Simulation summary

m-ZrO$_{2}$($\bar{1}$11) surface without adsorbates, band of the symmetric Si-C stretch of CH3 bonded to Si (one mode per cell) at the reacting site after the step SiMe3(NMe2) → SiMe3* + NMe2*, cell area 1.3 nm² by rev-vdW-DF2 (remark: not checked against measurements; the product may have lower forms) => infrared intensity I$_{⊥}$ (per cell, field perpendicular to the surface plane) 0.3 km/mol
α-cristobalite SiO2(101) with 4.9 single silanols per nm², band of the antisymmetric In-C stretch of CH3 bonded to In (one mode per cell) at the reacting site after the step Hf-O-H* + InMe3 → Hf-O-InMe2* + CH4 (earlier: HfCl4 binds at O-H and loses Cl as HCl, then H2O replaces the grafted group's Cl with OH, releasing HCl (three times)), 1.6 nm² cell by DFT (PBEsol) (remark: not checked against measurements; noisy force constants; the product may have lower forms; rough, from few k-points) => sum of the two in-plane components of the infrared intensity per cell 18 km/mol
clean Si0.5Ge0.5(001)-2×1, band of the Si-Si stretch of SiH2 bonded to C and Si (mixed with the motion of the slab's own bonds; one mode per cell) at the reacting site after the step SiH3CH3(g) → SiH2CH3* + H* (at the two atoms of one dimer (bare Si and bare Si)), 2.5 nm² cell by rev-vdW-DF2 (remark: not checked against measurements; the product may have lower forms) => infrared intensity I$_{⊥}$ (per cell, field perpendicular to the surface plane) 0.6 km/mol
hydroxylated m-HfO$_{2}$($\bar{1}$11) surface (OH coverage: 2.3 nm⁻² terminal, 2.3 nm⁻² bridging), band of the bend of OH bonded to Hf and Mo (mixed with the Hf-O stretch of OH bonded to Hf and Mo; the lower in wavenumber of 2 such; one mode per cell) at the reacting site after the step O-MoF5* + H2O → O-MoF4(OH)* + HF (earlier: MoF6 binds at O-H and loses F as HF), cell area 1.3 nm² by r2SCAN+rVV10 (remark: not checked against measurements; other bonds also changed, which the equation doesn't show; the product may have lower forms; less sure, as it couples to atoms that were held) => infrared intensity I$_{⊥}$ (per cell, field perpendicular to the surface plane) 0.2 km/mol
bare TiO$_{2}$(101) (anatase), band of the antisymmetric Mo-O stretch of O bonded to Mo and Ti (one mode per cell) at the reacting site after the step MoO2Cl* → MoO2* + Cl* (earlier: MoO2Cl2 dissociates at its bond to Cl), cell area 1.2 nm² by r2SCAN+rVV10 (remark: not checked against measurements; the product may have lower forms) => infrared intensity I$_{⊥}$ (per cell, field perpendicular to the surface plane) 1.4 km/mol
(10$\bar{1}$0) face of AlN whose topmost Al atoms each carry one OH and whose topmost N atoms each carry one H, band of the Hf-Cl stretch of Cl bonded to Hf (2 modes per cell) at the reacting site after the step O-H* + HfCl4 → O-HfCl3* + HCl, cell area 0.9 nm² by r2SCAN+rVV10 (remark: not checked against measurements; the product may have lower forms; less sure, as it couples to atoms that were held) => infrared intensity I$_{⊥}$ (per cell, field perpendicular to the surface plane) 28 km/mol
β-Si$_{3}$N$_{4}$(0001) functionalized with NH$_{2}$ at 6.0/nm² and NH at 6.0/nm², band of the torsion of CH3 bonded to C (one mode per cell) at the reacting site after the step N-H* + Mo(NtBu)2(NMe2)2 → N-Mo(NtBu)2(NMe2)* + HNMe2, cell area 1.5 nm² by DFT (PBEsol) (remark: not checked against measurements; the product may have lower forms; rough, from few k-points) => sum of the two in-plane components of the infrared intensity per cell 0.6 km/mol
Ru(0001) with a (2×2) O adlayer at quarter-monolayer coverage in hcp hollows, band of the antisymmetric In-C stretch of CH3 bonded to In (one mode per cell) at the reacting site after the step InMe3 → InMe2* + Me*, cell area 1.0 nm² by r2SCAN+rVV10 (remark: not checked against measurements; the product may have lower forms) => infrared intensity I$_{⊥}$ (per cell, field perpendicular to the surface plane) 0.1 km/mol